At the LDA+U level, Sb substituting for S in Li2CuAsS4 in I-42m (1 in 20) shows a net magnetic moment of the simulation cell (spin only) of 1 Bohr magnetons and a highest spin magnetic moment among all atomic sites of 0.549 Bohr magnetons.
At the DFT (PBEsol) level, a neutral vacant Pd site (Va_Pd) (next to 4 Al and 8 Pd) in tetragonal Pd5Au2Al intermetallic in I4/mmm (32-site supercell) shows a density of electronic states g(E) within roughly 0.4 eV on either side of the Fermi level of 0.609 states/eV per atom.
According to SG4, the (100) surface of YPd2Sn2 in P4/nmm (4.4 Å film) has a surface energy σ of 1.02 J m-2.
According to PBEsol+DMFT, an O atom occupying a S lattice site (O_S) (6-fold site) in hexagonal niobium sulfide Nb3S4 in P63/m (1-in-16 replacement) has a maximum long-time d-shell magnetic moment in the paramagnetic phase of 0.156 Bohr magnetons and a largest instantaneous d-electron local moment of 1.664 Bohr magnetons.
At the rMS-RPBEl level, the (001) face of monoclinic Sr2Pd2In3 intermetallic in C2/m (13.9 Å thin film) shows a work function φ of 3.49 eV.
At the vdW-DF2 level, a neutral Nb-on-Hf antisite (Nb_Hf) in tetragonal hafnium zirconium niobium nitride HfZr3NbN5 in I4mm (50-atom supercell, elemental reference states) (remark: doubtful: it includes the strain energy of another functional's geometry) shows an energy of formation of 1.20 eV.
At the DFT (PBEsol) level, tetragonal sodium aluminum selenide NaAlSe2 in I-42d shows a harmonic average of the effective mass of holes over crystal directions of 0.549 m0, a C11 of 67.47 GPa, a C12 of 25.55 GPa, a C13 of 26.70 GPa and a C33 of 24.17 GPa.
At the r2SCAN+SOC level, As substituting for P in Mg2Cu3P in P63/mmc (1 in 6) shows a density of electronic states g(E) within roughly 0.4 eV on either side of the Fermi level of 0.207 states/eV per atom.